Simulation summary

DFT (PBE) predicts that Co substituting for Cu in CuTe2 [Pa-3] (1 in 8) has a lattice constant a of 6.612 Å, a mean distance from the doped site to its 6 nearest neighbours of 2.590 Å and a change in volume per atom of -1.898 %.
DFT (PBE) predicts that FePtNi2 [P-6m2] has a lattice constant a of 2.637 Å, a lattice constant c of 8.385 Å, a density of 12.11 g/cm³, a mean distance to the nearest neighbour of 2.522 Å and a shortest distance between two atoms of 2.484 Å.
DFT (PBE) predicts that LaAgAl3 [I4mm] has a lattice constant a of 4.373 Å, a lattice constant c of 11.14 Å, a density of 5.110 g/cm³, a mean distance to the nearest neighbour of 2.715 Å and a shortest distance between two atoms of 2.551 Å.
DFT (PBEsol) predicts that YIrAl [Imma] has a lattice constant a of 5.298 Å, a lattice constant b of 5.620 Å and a lattice constant c of 7.214 Å.
DFT (PBEsol) predicts that a sheet of BN has a lattice constant a of 2.504 Å, a mean distance to the nearest neighbour of 1.445 Å, a height between the outermost atoms of 0.000 Å and a mean distance from B to its 3 nearest neighbours of 1.445 Å.
DFT (PBEsol) gives PtNiAl2 [Pmn2_1] a lattice constant a of 4.122 Å, a lattice constant b of 5.132 Å, a lattice constant c of 5.145 Å, a density of 9.390 g/cm³, a mean distance to the nearest neighbour of 2.492 Å and a shortest distance between two atoms of 2.457 Å.
DFT (PBE) predicts that substitutional sulfur on the phosphorus site (S_P) (next to 2 B) in GaB2P3 [I-4m2] (1/15 substitution) has a lattice constant a of 3.398 Å, a lattice constant c of 14.97 Å, a mean distance from the doped site to its 2 nearest neighbours of 2.061 Å and a change in volume per atom of -0.038 %.
DFT (PBE) predicts that substitutional chlorine on the carbon site (Cl_C) in cubic TaC (1/16 substitution) has a lattice constant a of 4.531 Å, a mean distance from the doped site to its 6 nearest neighbours of 2.532 Å and a change in volume per atom of 3.586 %.
DFT (PBE) predicts that substitutional germanium on the phosphorus site (Ge_P) in TlInP2S7 [C2] (1/6 substitution) has a lattice constant a of 8.988 Å, a lattice constant b of 10.10 Å, a lattice constant c of 6.887 Å, a mean distance from the doped site to its 4 nearest neighbours of 2.246 Å and a change in volume per atom of 0.069 %.
DFT (PBEsol) predicts that Cd substituting for Al (site 2 of 2) in ScInAl4N6 [Cm] (1 in 12) has a lattice constant a of 5.680 Å, a lattice constant b of 9.869 Å, a lattice constant c of 5.141 Å, a mean distance from the doped site to its 4 nearest neighbours of 2.184 Å and a change in volume per atom of 2.525 %.
DFT (PBE) gives TiSi [Cmmm] a lattice constant a of 3.659 Å, a lattice constant b of 4.193 Å and a lattice constant c of 3.812 Å.
DFT (PBEsol) predicts that Ga substituting for Si (next to 3 Ge and 1 Si) in GeSi2 [P3m1] (1 in 16) has a lattice constant a of 3.893 Å, a lattice constant c of 9.574 Å, a mean distance from the doped site to its 4 nearest neighbours of 2.413 Å and a change in volume per atom of 0.508 %.